1. amorphous SiO2 bearing F, in a rearranged configuration, recoil ejection of SiF from the surface, outward momentum normal to the surface imparted to the entire SiF moiety, attached via 3 Si–O bonds with its Si lying 1.22 Å beneath the topmost atom, 1.45 nm² simulation cell, 0 K: HSE06 on r2SCAN geometries (remark: not checked against measurements; a learned potential made the glass) neutral SiF removal energy at frozen geometry 16.18 eV
2. hydroxylated m-HfO2 (-111) with 2.3/nm² terminal OH and 2.3/nm² bridging OH, subsequently modified by adding HCl (0.8/nm²), recoil ejection of H2O from the surface, whole H2O group kicked along the outward surface normal, 1 O–Hf bond to the surface, group's O atom 0.59 Å below the topmost atom, 1.31 nm² cell, 0 K: PBEsol on r2SCAN geometries (remark: not checked against measurements) neutral H2O removal energy at frozen geometry 1.80 eV
3. initially bare TiN(100), then modified (N replaced by O: 2.8 per nm²), recoil ejection of Ti from the surface, kick along the outward normal to the Ti atom, which has 3 Ti-N and 2 Ti-O bonds to the surface and lies 0.22 Å below the highest atom, 0.71 nm² cell at 0 K: r2SCAN (remark: not checked against measurements; the free atom's calculated spin isn't the real one's) energy to remove a neutral Ti atom to infinity without relaxation 8.21 eV
4. Si(111), with one Cl on each top Si atom, recoil ejection of Cl from the surface, kick 50° from the outward normal at a random open azimuth to the Cl atom, which has 1 Cl-Si bond to the surface and is outermost, 1.15 nm² cell at 0 K: RPBE on r2SCAN geometries (remark: the same calculation in r2SCAN missed its lab check on differences between elements' cohesive energies) energy to remove a neutral Cl atom to infinity without relaxation 3.68 eV
5. N/Cu(111) at a coverage of 18.2 atoms/nm², recoil ejection of N from the surface, nitrogen at the very top of the slab, attached through 4 N–Cu bonds, recoiling perpendicularly outward, 0 K, 0.66 nm² cell: r2SCAN+rVV10 on r2SCAN geometries (remark: the same calculation in r2SCAN missed its lab check on differences between elements' cohesive energies) energy to remove a neutral N atom to infinity without relaxation 5.73 eV
6. bare p(2×2) buckled-dimer (100) surface of germanium modified by adding 1.6 oxygen atoms per square nanometer, recoil ejection of GeO from the surface, GeO incl. shared ligands, outward surface-normal kick, 3 Ge-Ge, 1 Ge-O, 1 O-Ge surface bonds, Ge 0.82 Å below the top atom, 1.28 nm² cell, 0 K: HSE06 on r2SCAN geometries (remark: the same calculation in r2SCAN missed its lab check on differences between elements' cohesive energies) neutral GeO removal energy at frozen geometry 5.62 eV
7. S/Mo(110) at a coverage of 4.8 atoms/nm², recoil ejection of S from the surface, sulfur at the very top of the slab, attached through 3 S–Mo bonds, recoiling perpendicularly outward, 0 K, 0.84 nm² cell: r2SCAN (remark: this method missed its lab check on differences between elements' cohesive energies) energy to remove a neutral S atom to infinity without relaxation 5.85 eV